tetragonal ordered W$_{0.5}$Mo$_{0.5}$O$_3$ (space group P4/n, #85) by SevenNet-l3i5 (machine-learned potential) (remark: without LO-TO splitting) → ω$_{max}$(Γ) 975 1/cm
orthorhombic As$_2$BaMn$_2$O$_{10}$ (space group Fddd, #70) by PBE+U → formation energy from the elements -1.92 eV/atom
HfZr2NbO8 (space group Pmm2), +1.6% uniaxial strain along [001] by DFT (PBE) → volume 11.4 Å³/atom
monoclinic B$_8$FeMn (space group C2/m, #12), in the MoFeB$_8$ lattice by PBE+rVV10L → electronic density of states near the Fermi level (within about 0.2 eV) 0.177 states/eV per atom, spin polarisation near the Fermi level -10.46 %, max. atomic spin moment m$_s$ 0.598 μ_B